At the LAK on r2SCAN geometries level, InAlP2 (P-4m2) with Cd on 6.25% of the Al sites (6.8×10²⁰ cm⁻³) (ordered alloy, periodic array of neutral dopants, at the undoped r2SCAN lattice, no spin-orbit coupling) (remark: the same calculation in HSE06 missed its lab check) shows a hole optical mass from rigid-band filling of the pure host to the same carrier concentration of 0.700 m_e and an unscreened ħω_p (undoped host, rigid bands, same hole concentration) of 1.16 eV.
According to RPBE on r2SCAN geometries, vanadium substituting for niobium in NbB2 (space group P6/mmm) has an atomic magnetic moment of vanadium of 0.31 Bohr magnetons.